According to PBEsol, orthorhombic TiMoSi(0 0 1) surface (Pnma, no. 62) (film 8.0 angstroms in thickness) has a density of states within about 0.2 eV of the Fermi level of 0.579 states/eV per atom.
According to HSE06, the point defect $\mathrm{Sn_{V}}$ in rhombohedral Ti$_2$V$_2$C$_3$N (R$\bar{3}$m, no. 166) (site fraction 1/8) has a density of states within about 0.4 eV of the Fermi level of 0.309 states/eV per atom.
According to PBEsol, the point defect $\mathrm{Cd_{Cu}}$ (6-fold site) in tetragonal copper iron selenide (P$\bar{4}$2m, no. 111) (site fraction 1/8) has a density of states within about 0.4 eV of the Fermi level of 0.504 states/eV per atom, a net spin moment of the cell of 0.000 μB and a largest spin moment on one atom of 2.853 μB.
At the HSE06 level, the point defect $\mathrm{Pb_{Sn}}$ in monoclinic BaLa$_2$SnO$_6$ (P2$_1$/c, no. 14) (site fraction 1/4) shows a calculated widest gap near the Fermi level of 4.224 eV and a calculated gap between filled and empty levels of 4.224 eV.
At the HISS level, a neutral Li interstitial in Ca4Ti4O11 (Pm) (38-atom cell) shows a net spin moment of the cell of 1 μB and a largest spin moment on one atom of 0.646 μB.
At the r²SCAN level, monoclinic HfNb$_2$MoB$_4$ (C2/m, no. 12) shows a volume of 12 Å³/atom.
According to PBEsol, monoclinic ordered In$_{0.6}$Ga$_{0.4}$As (C2, no. 5) has a volume of 26 Å³/atom.
According to rVV10, WMoTe4 (Cmm2) has a mean electron effective mass of 0.62 m_e.